{"formula": "Mo1 Te8 V2 W1", "sg": "No. 156", "case": "v_{Te}⁰ center (site 7 of 8), 48-atom cell, chemical potentials of the pure elements", "xc": "SCAN+rVV10", "remark": "doubtful: it includes the strain energy of another functional's geometry", "defect formation energy [eV]": 1.6}
{"formula": "Cu3 Si1", "sg": "No. 59", "case": "Cu_{Si}⁰ center, periodic cell with 32 atoms", "xc": "vdW-DF2", "density of states within about 0.4 eV of the Fermi level [states/eV per atom]": 0.277}
{"formula": "Ir1 Ni3 Se8", "case": "V_{Ni}⁰ center in a sheet, periodic cell with 36 atoms", "xc": "PBEsol", "work function [eV]": 5.1}
{"formula": "Al1 Pt5(1 0 0) surface", "sg": "No. 12", "case": "thickness t = 17.2 Å", "xc": "r2SCAN", "mean distance to the nearest neighbour [Å]": 2.649, "distance between the film's outermost nuclei [Å]": 15.04, "shortest distance between two atoms [Å]": 2.593}